When VRhO4 [Cc] is calculated with r²SCAN+U with the gap of HSE06, with independent particles, the film's extinction coefficient k at 365 nm is 1.88 and the film's refractive index n at 365 nm is 2.82. When PbPt2Dy2 [P4/mbm] is calculated with r²SCAN, the density is 13.78 g/cm³ and the states at Fermi level is 0.434 per eV per atom. We ran r²SCAN+rVV10 on Ba3BiN [R-3m] and found that its theoretical band gap is 1.00 eV. We ran r²SCAN+U on Fe2SrO4 [Pnma] and found that its density is 5.49 g/cm³ and its energy above competing phases is 43 meV/atom. When Au9PtY4Ca [I4mm] is calculated with r²SCAN, the phonon-limited resistivity at 300 K along the best direction in r2SCAN is 14.60 μΩ cm, the ratio of the highest to the lowest resistivity by direction in r2SCAN is 1.20, the phonon-limited resistivity at 77 K by Ziman's formula in r2SCAN is 3.28 μΩ cm, the rise of the phonon-limited resistivity with temperature at 300 K in r2SCAN is 0.344 % per K, the Drude lifetime of the electrons at 300 K in r2SCAN is 17.4 fs and the plasma energy in r2SCAN is 4.27 eV. We ran Boltzmann equation in PET-OMat, on a structure that the potential relaxed and DFT didn't on AlMoO3 [R3m] (temperature: 300, grain: 20) and found that its mean lattice thermal conductivity in grains of 20 nm at 300 K by the Boltzmann equation in a learned potential is 13.13 W/(m K). We ran phonons alone in r²SCAN, at 300 K on PdAcGe3 [I4mm] and found that its mean free path of electrons at 300 K in r2SCAN is 12.5 nm. When Ca2InGa2Si3O12F [P21/m] is calculated with G0W0@r²SCAN (with r²SCAN's spin-orbit coupling added), the theoretical least direct gap by G0W0 with spin-orbit coupling is 6.79 eV and the theoretical excess of the least direct gap over the band gap by G0W0 with spin-orbit coupling is 0.04 eV. When Pb9Mn3O16 [P-4n2] is calculated with r²SCAN, the formation energy is -1.48 eV per atom. We ran r²SCAN on AuPdCrV [I-4m2] and found that its largest atomic moment is 3.34 μB, its magnetisation is 0.00 T, its size of the spin polarisation at Fermi level is 0.00 % and its lead of parallel spins over the best other order is -356.4 meV per magnetic atom. When CaTl2O2 [P-3m1] is calculated with r²SCAN, the magnetic moment is 0.00 μB per atom. We ran a learned potential on Sn2Ba6NBr [P2_1/c] and found that its height above the crystal of the lowest other structure that a search finds, as a learned potential, and not DFT, relaxes both is 21 meV per atom. We ran r²SCAN on Zn5LiN4 [P-42m] and found that its shear modulus is 69 GPa and its Young's modulus is 176 GPa. We ran r²SCAN on the (0001) surface of CsKAs [R-3m] and found that its surface energy is 0.11 J/m². When SrHgO2 [R-3m] is calculated with HSE06, the theoretical least direct gap is 4.23 eV. We ran r²SCAN+rVV10 on CdGeS [Imm2] and found that its density is 4.96 g/cm³, its energy above competing phases is 63 meV/atom and its cohesive energy is 3.28 eV/atom.